First-principles data

## CaRh3SnSi (P-6m2, hexagonal)
DFT-r2SCAN results
unscreened plasma energy of free electrons: 4.60 eV
least unscreened plasma energy over polarisations: 2.68 eV
lowest plasmon: 16.15 eV
plasmonic quality −ε1/ε2 at 633 nm: 0.34
sunlight absorbed by an opaque piece: 39 %
daylight through a 10 nm film: 33 %

## Ca3Mg4Pt4 (Immm, orthorhombic)
DFT-r2SCAN results
unscreened plasma energy of free electrons: 3.72 eV
least unscreened plasma energy over polarisations: 2.96 eV
lowest plasmon: 8.73 eV
plasmonic quality −ε1/ε2 at 633 nm: 0.55
sunlight absorbed by an opaque piece: 38 %
daylight through a 10 nm film: 33 %